| formula | symmetry | case | method | calculated VBM–CBM gap [eV] |
|---|---|---|---|---|
| GeBr₄ (germanium tetrabromide) | No. 15 | under an applied pressure of 8 GPa | HSE06+D3 | 3.66 |